At the transition-state theory on r2SCAN+rVV10 (no better than guessing on published processes) level, the initial uptake of tricarbonyl(trimethylenemethane)ruthenium after the inhibitor acetic acid (100 Pa; a full layer wherever it stays) on pristine TiN(100) compared to amorphous Si3N4 bearing NH2 (4.3 nm⁻²) and NH (4.3 nm⁻²) (precursor pressure of 10 Pa) (remark: this method missed its lab check on sticking probabilities; first steps on ideal surfaces, not a film's selectivity; one patch of a glass that a learned potential made; the slab has a lower form; this approach missed its lab check on selectivity; uptake on Si3N4 is rough; uptake on TiN(100) may be too low) shows a log₁₀ of the uptake selectivity ratio, TiN(100) over Si3N4, at 150 °C of -19.5, a log₁₀ of the uptake selectivity ratio, TiN(100) over Si3N4, at 250 °C of -16.2 and a log₁₀ of the uptake selectivity ratio, TiN(100) over Si3N4, at 350 °C of -13.9.